Simulation summary

LDA run on Ti2Te [P6_3/mmc] finished: density of states within about 0.2 eV of the Fermi level = 0.649 states/eV per atom
LDA (VWN) run on Pt3Zr [I4/mmm] finished: density of states within about 0.2 eV of the Fermi level = 0.448 states/eV per atom, mean Fermi velocity = 4.140 10⁵ m/s
r²SCAN+SOC run on Ta2As2P [Cm] finished: density of states within about 0.2 eV of the Fermi level = 0.537 states/eV per atom
PBEsol run on WCu7 [I4/mmm] finished: density of states within about 0.2 eV of the Fermi level = 0.381 states/eV per atom